Simulation summary

C7H6N4Zn (C2/c) was studied in r2SCAN+rVV10, where its hole DOS mass m_dh equals 8.9 m_e, its effective DOS N_v (T = 300 K) equals 6.7e+20 cm⁻³ and its energy separation ΔE to the next valence band equals 0.08 eV.
Nb₆Ru₂Al (C2/m, #12) was studied in r²SCAN, where its volume-normalized absorption cross section of a small nanosphere in water (400–700 nm) equals 10 μm²/μm³ and its volume-normalized absorption cross section of a small nanosphere in water (700–1350 nm) equals 3.1 μm²/μm³.
Tl2Pb(TeO3)2 (R-3m) was studied in r2SCAN+rVV10, where its energy above the hull (EAH) equals 84 meV/atom, its crystal binding energy relative to isolated atoms equals 3.77 eV/atom, its ρ equals 7.41 g/cm³ and its ΔH_f (incl. SOC) equals -0.975 eV/atom.
Within r²SCAN, CaGaO₂Br (C2/m, #12) is found to have a b-axis hole effective mass of 0.66 m_e and an a-axis hole mass m_h,a of 4.9 m_e.
RbCeSeS (R3m) was studied in r2SCAN+rVV10, where its magnetic moment on the cerium atom equals 1.00 μ_B.
The 237Np Mössbauer spectrum of NpPuN₃ (C2/m, #12) was studied in r²SCAN, where its Np Mössbauer shift δ (w.r.t. NpAl₂) equals -34 mm/s.
Within r²SCAN, CuAlTiS4 (Imma) is found to have a spectral reflectance R(λ) at 450 nm of 24 %, a spectral reflectance R(λ) at 550 nm of 25 %, a spectral reflectance R(λ) at 633 nm of 35 % and a spectral reflectance R(λ) at 650 nm of 37 %.
Ba₂Au₃Zn₄Sn (P4̄m2, #115) was studied in r²SCAN, where its mean net atomic charge of Ba from Bader analysis equals 1.31 e, its mean net atomic charge of Au from Bader analysis equals -1.01 e, its mean net atomic charge of Zn from Bader analysis equals 0.17 e and its mean net atomic charge of Sn from Bader analysis equals -0.26 e.
Within r²SCAN, Sc4Co3Zn (P4/mmm) is found to have an unscreened free-carrier plasma energy ħω_p of 4.64 eV, an energy of the lowest plasmon mode of 13.73 eV, a solar absorptance at zero transmittance of 49 %, a VLT (10 nm film) of 30 %, a width of the photon-energy range with hyperbolic dispersion of 0.00 eV and a mean imaginary part of the interband dielectric function from 800 to 2500 nm of 17.
K₂ZnZr₂F₁₂·6H₂O (P2₁/c, #14) was studied in r²SCAN, where its energy separation ΔE to the next valence band equals 0.00 eV.
Ru(SO₄)₂ (C2/m, #12) was studied in r2SCAN+rVV10, where its average QTAIM atomic volume of Ru equals 11.9 Å³, its average QTAIM atomic volume of S equals 3.7 Å³ and its average QTAIM atomic volume of O equals 14.8 Å³.
Within r2SCAN+rVV10, BaSn₅Te₆ (C2/m, #12) is found to have a hole effective mass m_h* at 4° from the (001) normal of 0.11 m_e, a b-axis hole effective mass of 0.15 m_e and a hole effective mass at 4° from the a axis of 0.23 m_e.